{"formula": "orthorhombic ordered Mg₀.₇₅Zn₀.₂₅O", "sg": "Pmm2", "xc": "DFT (r2SCAN)", "computed band gap [eV]": 2.45}
{"formula": "rhombohedral SnRh₂Ba", "sg": "R3̄m", "case": "+0.75% [0001] uniaxial strain", "xc": "HSE12s", "computed band gap [eV]": 0.00}
{"formula": "Ti4TaWAl6", "sg": "C2/m", "xc": "r2SCAN-L", "computed band gap [eV]": 0.00}
{"formula": "orthorhombic ordered Mg₀.₂₅Hg₀.₇₅Te", "sg": "Amm2", "case": "using the CdHg₃Te₄ cell parameters", "xc": "hybrid DFT (HSE06)", "computed band gap [eV]": 0.49}
{"formula": "monoclinic ordered K₀.₂₅Na₀.₂₅Li₀.₅BeSb₀.₂₅P₀.₇₅", "sg": "Cm", "xc": "DFT (PBEsol)", "computed band gap [eV]": 0.57}
{"formula": "rhombohedral ordered Mg₀.₅Cd₀.₅S₀.₅Te₀.₅", "sg": "R3m", "case": "+2% (0001) biaxial strain, out-of-plane dimension fixed", "xc": "DD-r2SCANH", "computed band gap [eV]": 2.09}
{"formula": "chalcopyrite CuAlS2", "sg": "I-42d", "case": "-1.5% biaxial strain in the (110) plane", "measured": "unstrained CuAlS2 (chalcopyrite, I-42d): band gap = 3.49 eV (300 K, direct, electroreflectance)", "xc": "DFT (PBEsol)", "computed band gap [eV]": 1.76}
{"formula": "trigonal ordered Hf₀.₅Zr₀.₅SeTe", "sg": "P3̄m1", "case": "biaxially strained by +0.5% in the (0001) plane", "xc": "HSE06+D3(BJ)", "computed band gap [eV]": 0.00}
{"formula": "trigonal ordered AlAs₀.₂₅Sb₀.₇₅", "sg": "P3m1", "xc": "GW (G0W0@PBE)", "computed band gap [eV]": 0.98}
{"formula": "monoclinic Pb₂MgI₆", "sg": "C2/m", "xc": "HSE06+D3(BJ)", "computed band gap [eV]": 3.07}
{"formula": "Gd6TeO12", "sg": "R-3", "xc": "HISS", "computed band gap [eV]": 5.46}
{"formula": "Ta2Ge", "sg": "I4/mcm", "case": "on the lattice of Hf2Ge", "measured": "unstrained Ta2Ge (phase not stated): band gap = 0 eV (a metal, no gap)", "xc": "hybrid DFT (HSE06)", "computed band gap [eV]": 0.00}
{"formula": "tetragonal CoLuPO", "sg": "P4/nmm", "case": "biaxially strained by +0.75% in the (001) plane", "xc": "hybrid DFT (HSE06)", "computed band gap [eV]": 0.00}
{"formula": "rhombohedral SnBi₂PbO₆", "sg": "R3", "xc": "B1WC", "computed band gap [eV]": 3.22}
{"formula": "wurtzite zinc sulfide", "measured": "band gap = 3.91 eV (2H, 2 K, gap at Gamma)", "xc": "GLLB-SC", "computed band gap [eV]": 3.72}
{"formula": "monoclinic Ga₂ScZr₆O₃", "sg": "C2/m", "xc": "HISS", "computed band gap [eV]": 0.00}
{"formula": "orthorhombic ordered BeSe₀.₇₅S₀.₂₅", "sg": "Amm2", "xc": "B1WC", "computed band gap [eV]": 3.60}
{"formula": "CuAu-I Ga₀.₅Al₀.₅As", "case": "at p = 2 GPa", "xc": "hybrid DFT (HSE06)", "computed band gap [eV]": 1.96}
{"formula": "triclinic ordered AlI₀.₅Cl₀.₅Br₂", "sg": "P1", "xc": "r2SCANh+SOC", "computed band gap [eV]": 4.20}
{"formula": "CaZn3Al", "sg": "I4mm", "xc": "optB88-vdW", "computed band gap [eV]": 0.00}
{"formula": "Pd", "sg": "Fm-3m", "case": "+1.2% uniaxial strain along [110]", "measured": "unstrained Pd (Fm-3m): band gap = 0 eV (a metal, no gap)", "xc": "hybrid DFT (HSE06)", "computed band gap [eV]": 0.00}
{"formula": "CdBeSSe", "sg": "Pmn21", "case": "+2.4% biaxial strain in the (001) plane, other dimensions held", "xc": "hybrid DFT (HSE06)", "computed band gap [eV]": 2.84}
{"formula": "hexagonal LaTeF", "sg": "P6₃/mmc", "case": "using the LaSeF cell parameters", "xc": "hybrid DFT (HSE06)", "computed band gap [eV]": 1.41}
{"formula": "rhombohedral LaK₂CsI₆", "sg": "R3", "xc": "hybrid DFT (HSE06)", "computed band gap [eV]": 4.75}
{"formula": "Ti2RuMoC4", "sg": "P2/m", "xc": "r2SCAN-L", "computed band gap [eV]": 0.00}
{"formula": "tetragonal ordered Rb₂S₀.₅Se₀.₅", "sg": "P4/mmm", "xc": "DFT (PBEsol)", "computed band gap [eV]": 1.88}
{"formula": "Zn2SbBr", "sg": "P-4m2", "xc": "DFT (PBEsol)", "computed band gap [eV]": 0.80}
{"formula": "tetragonal silver zinc phosphate", "sg": "I4̄", "xc": "DD-r2SCANH", "computed band gap [eV]": 5.79}
{"formula": "PrCo2B2", "sg": "I4/mmm", "xc": "hybrid DFT (HSE06)", "computed band gap [eV]": 0.00}
{"formula": "orthorhombic InGaAu₂Ba", "sg": "F222", "xc": "DFT (r2SCAN)", "computed band gap [eV]": 0.00}
{"formula": "HfZr2SiC4", "sg": "P3m1", "xc": "hybrid DFT (HSE06)", "computed band gap [eV]": 1.42}
{"formula": "rhombohedral Al₉LaSr₂", "sg": "R3̄m", "case": "using the Ca₂LaAl₉ cell parameters", "xc": "hybrid DFT (HSE06)", "computed band gap [eV]": 0.00}